Computed values

Compound, Symmetry, Case, lab value, Method, Remark, Result
orthorhombic perovskite SnSrO3, "Pnma, No. 62", at p = 2.5 GPa, "SnSrO3 (perovskite, Pnma) at ambient pressure: density = 6.434 g/cm³ (from unit-cell volume)", r²SCAN, -, volumetric mass density 6.433 g/cm³; mean distance to the closest neighbouring atom 2.145 Å; minimum Sn–neighbor distance d_min 2.053 Å
MoWTe4, -, "freestanding sheet, -1% in-plane biaxial strain", -, PBE0@PBE, -, calculated energy band gap 2.33 eV
NiAs-type AlP, -, "+1% (0001) biaxial strain, out-of-plane dimension fixed", -, r²SCAN, -, lowest optical-branch frequency at the BZ center (negative for an imaginary mode) 168.7 1/cm
tetragonal InHF2, "P4/mmm, No. 123", -, -, PBE, -, volumetric mass density 3.779 g/cm³; mean distance to the closest neighbouring atom 1.995 Å; a 4.267 Å; unit-cell parameter c 3.712 Å; In-site bond length averaged over the 6 nearest neighbours 2.041 Å
γ-Si3N4, Fd-3m, -, "Si3N4 (amorphous): electron mass = 0.5 m_e (film, approximate value)", GFN1-xTB (tight binding), -, effective mass of electrons 1.06 m_0
tetragonal HfZrO4, "P-4m2, No. 115", -, -, r²SCAN, doubtful, hole effective mass (harmonic mean over directions) 1.624 m_0
orthorhombic Ti2ZrSnO8, "Pmm2, No. 25", -, -, PBEsol, -, effective mass of electrons 0.94 m_0
monoclinic Pt3S2Se4, "Cm, No. 8", "ε_[001] = +2%, uniaxial", -, GFN1-xTB (tight binding), doubtful: it relaxed to a cell whose proportions differ from the given one's by over 8%, D(E) averaged from about 0.2 eV below to about 0.2 eV above EF 0.072 states/eV per atom; E_strain 0.095 meV/atom; stress along the uniaxial loading direction (positive for tension) 0.078 GPa